First-principles data

Pca2₁ Hf$_{0.5}$Zr$_{0.5}$O$_2$ with 6.25% Sn on the cation sites (zero stress, one Hf$_{15}$Zr$_{15}$Sn$_2$O$_{64}$ special quasirandom structure (SQS)) was studied in r²SCAN+rVV10, where its volume per cation site equals 33.51 Å³ and its mean polar displacement of the anions from their fluorite sites equals 0.280 Å.
Within r²SCAN+rVV10, aluminum- and gallium-doped Pca2_1 Hf$_{0.5}$Zr$_{0.5}$O$_2$ with the two dopants on 6.25% and 6.25% of the cation sites respectively and 3.12% of the O sites vacant for charge compensation (0 GPa, one Hf$_{14}$Zr$_{14}$Al$_2$Ga$_2$O$_{62}$ quasirandom supercell, lowest of the unconstrained ferroelectric switching paths found, 32 formula units) (remark: the polar phase is strongly distorted) is found to have a volume per cation site (at the transition state) of 32.73 Å³ and a computed band gap (at the transition state) of 4.04 eV.
polar orthorhombic (Pca21) Hf0.5Zr0.5O2 with uncompensated vacancies on 3.12% of the O sites (stress-free, one quasi-random Hf16Zr16O62 cell, uniform polarization reversal through the tetragonal structure) was studied in r²SCAN+rVV10, where its volume per cation site (at the transition state) equals 33.47 Å³ and its computed band gap (at the transition state) equals 1.36 eV.
Within r²SCAN+rVV10, wurtzite AlN with Ca on 8.33% of the cation sites and Ge on 8.33% of the cation sites (stress-free, one quasi-random Al40Ca4Ge4N48 cell, lowest unconstrained path found for polarization reversal in 48 formula units) is found to have a volume per cation site (at the transition state) of 22.19 Å³, a c/a ratio (at the transition state) of 1.608 and a computed band gap (at the transition state) of 2.84 eV.
Within r²SCAN+rVV10, lanthanum- and germanium-doped Pca2_1 ZrO$_2$ with the two dopants on 12.5% and 6.25% of the cation sites respectively and 3.12% of the O sites vacant for charge compensation (zero stress, single Zr$_{26}$La$_4$Ge$_2$O$_{62}$ SQS, homogeneous polarization switching via Pbcm, O ions crossing the cation planes) (remark: the polar phase is strongly distorted; a more distorted form of the stress-free polar phase is lower; includes an atom's hop to another site) is found to have a volume per cation site (at the transition state) of 34.61 Å³ and a computed band gap (at the transition state) of 3.65 eV.
Pca2₁ HfO$_2$ with 6.25% Si on the cation sites (coherent with the (001) plane of the polar phase at +1% biaxial strain, in its own most stable orientation, one SQS supercell (Hf$_{30}$Si$_2$O$_{64}$)) was studied in r²SCAN+rVV10, where its volume per cation site equals 33.27 Å³ and its mean in-plane stress (positive if tensile) equals 2.1 GPa.
Within r²SCAN+rVV10, polar o-ZrO$_2$ with 6.25% of the cations replaced by Al, placed by filling adjacent cation planes normal to its b axis in turn, and 1.56% of the O sites vacant for compensation (unstrained Zr$_{30}$Al$_2$O$_{63}$ supercell) is found to have a volume per cation site of 33.80 Å³ and a mean polar displacement of the anions from their fluorite sites of 0.224 Å.
Within r²SCAN+rVV10, yttrium- and cerium-doped Pca2_1 HfO$_2$ with the two dopants on 6.25% and 3.12% of the cation sites respectively and 1.56% of the O sites vacant for charge compensation (zero stress, single Hf$_{29}$Y$_2$CeO$_{63}$ SQS, homogeneous polarization switching via Pbcm, O ions crossing the cation planes) is found to have a volume per cation site (at the transition state) of 33.09 Å³ and a computed band gap (at the transition state) of 1.94 eV.
Within r²SCAN+rVV10, layered hexagonal phase of AlN with a lutetium cation fraction of 16.7%, constrained to stay flat (film constrained in plane to the (0001) net of the wurtzite phase, equibiaxial strain +3%, alloy modeled by one Al$_{40}$Lu$_8$N$_{48}$ SQS) is found to have a volume per cation site of 20.84 Å³, a c/a ratio of 1.335 and a mean in-plane stress (positive if tensile) of -10.9 GPa.
tetragonal (P42/nmc) Hf0.5Zr0.5O2 with Ga on 18.8% of the cation sites and compensating vacancies on 4.69% of the O sites (stress-free, one quasi-random Hf13Zr13Ga6O61 cell) was studied in r²SCAN+rVV10 (remark: the tetragonal cell is distorted, and is tetragonal only on average), where its volume per cation site equals 32.95 Å³.
wurtzite Al0.83Sc0.17N with Gd on 4.17% of the cation sites (stress-free, one quasi-random Al38Sc8Gd2N48 cell, lowest unconstrained path found for polarization reversal in 48 formula units) was studied in r²SCAN+rVV10 (remark: 4f levels left out), where its volume per cation site (at the transition state) equals 22.85 Å³, its c/a ratio (at the transition state) equals 1.581 and its computed band gap (at the transition state) equals 3.56 eV.
Within r²SCAN+rVV10, B1-phase GaN with Sc occupying 41.7% of cation sites (zero stress, one Ga$_{28}$Sc$_{20}$N$_{48}$ special quasirandom structure (SQS)) is found to have a volume per cation site of 20.43 Å³.